First-principles data

crystal, symmetry, theory, result
L21 Ru2TiAl, -, DFT-r2SCAN, electrical resistivity of a square nanowire 8 nm wide at 300 K (r2SCAN) 33.9 micro-ohm cm
tetragonal Nb5GaSb2, "I4/mcm, #140", "PBEsol, at 300 K with vibrations", V(300 K) from PBEsol including phonons 17.99 A^3/atom